{"compound": "Br₂Cl₂KRbTl₂", "space_group": "P2/m, No. 10", "method": "r2SCAN0", "energy of mixing ΔE_mix (reference states: RbKTl₂Cl₄ and RbKTl₂Br₄, both in space group P2/m) [meV atom⁻¹]": 11.09}